Simulation summary

Compound  Symmetry  System  Functional  Result
Ti2Nb3Ru5  C2/m  (100) surface, 6.5 Å film  HSEsol  computed electronic band gap 0.00 eV
FeCoNi8  P4/m  -  DFT-PBEsol  alloy formation enthalpy from the I4/m parent compounds CoNi$_4$ and FeNi$_4$ -1.796 meV per atom; ν$_H$ 0.293; longitudinal wave velocity of the polycrystalline aggregate 6.358 km s⁻¹; S-wave velocity of the polycrystalline material 3.438 km s⁻¹; Debye temperature derived from elastic moduli 522.3 K